Computed values

| Formula | Space group | Case | Functional | Remark | Result |
|---|---|---|---|---|---|
| HfVS4 | C2/m | - | rev-vdW-DF2 | - | DOS within ~0.2 eV of E_F 0.500 states/eV per atom; spin polarisation near the Fermi level 84.06 %; largest local spin magnetic moment μ_spin 0.996 μB |
| BaAu2Ge | P63/mmc | - | HISS | - | DOS within ~0.2 eV of E_F 0.311 states/eV per atom |
| Pd2AuIn4 | C2/m | - | r2SCAN | - | DOS within ~0.2 eV of E_F 0.390 states/eV per atom |
| Co3Mn2Ru2Ni | P-4m2 | - | WC | - | DOS within ~0.2 eV of E_F 1.210 states/eV per atom; spin polarisation near the Fermi level 38.21 %; largest local spin magnetic moment μ_spin 2.032 μB |
| Ti2CoRuSi2 | R3m | - | r2SCAN | - | DOS within ~0.2 eV of E_F 0.610 states/eV per atom |
| PuAl3 | Pm-3m | - | r2SCAN | not the ground state; doubtful | DOS within ~0.2 eV of E_F 1.281 states/eV per atom; spin polarisation near the Fermi level 69.33 %; largest local spin magnetic moment μ_spin 4.847 μB |
| NbMo2Pt2Al4 | C222 | at a pressure of 4 GPa | PBEsol | - | DOS within ~0.2 eV of E_F 0.793 states/eV per atom |
| cubic Laves phase TaCo2 | - | - | TASK | - | DOS within ~0.2 eV of E_F 1.183 states/eV per atom; spin polarisation near the Fermi level -23.50 %; largest local spin magnetic moment μ_spin 1.728 μB |
| NbCr6Mo | P4/mmm | - | r²SCAN+rVV10 | - | DOS within ~0.2 eV of E_F 0.502 states/eV per atom |
| NbPtSe2Te2 | P-3m1 | - | r²SCAN+rVV10 | - | DOS within ~0.2 eV of E_F 0.395 states/eV per atom |
| Sc2OsAg | P4/mmm | - | PBEsol+SOC | - | DOS within ~0.2 eV of E_F 0.491 states/eV per atom |
| MnFeCo2Ni4 | Pmm2 | using the MnFePd2Ni4 cell parameters | r2SCAN | - | DOS within ~0.2 eV of E_F 0.633 states/eV per atom; spin polarisation near the Fermi level -52.74 %; largest local spin magnetic moment μ_spin 3.794 μB |
| ScTiNi2 | P4/mmm | - | r²SCAN+SOC | - | DOS within ~0.2 eV of E_F 0.899 states/eV per atom |
| Sc2FeGa4Sn2 | I4/mmm | +0.75% isotropic strain within the (001) plane | LDA | doubtful | DOS within ~0.2 eV of E_F 0.260 states/eV per atom |
| In3AsSb2 | Cm | +0.8% uniaxial strain along [010] | SG4 | - | DOS within ~0.2 eV of E_F 0.404 states/eV per atom |
| CuPbOS | P4/nmm | - | r2SCAN | doubtful: the average over energy may be far from the value at the Fermi level itself, and can even change the other way | DOS within ~0.2 eV of E_F 0.484 states/eV per atom |